Compound, Symmetry, Case, Method, Ionization energy I from DFT-HSE06 [eV], EA (HSE06) [eV]
ilmenite NaBiO3, R-3, "(0001) surface, against: water", "HSE06, with the vacuum from r2SCAN", 6.90, 4.25